Computed values

r2SCAN+rVV10 gives C4H2N5NaO in P2_1/c an electric field gradient Vzz at Na of 0.48 ×10²¹ V/m², a η of the EFG at Na of 0.59, an unsigned quadrupole coupling constant (QCC) of Na of 1.20 MHz, a highest-frequency Na NQR line of 0.633 MHz, an electric field gradient Vzz at O of -13.1 ×10²¹ V/m² and a η of the EFG at O of 0.81.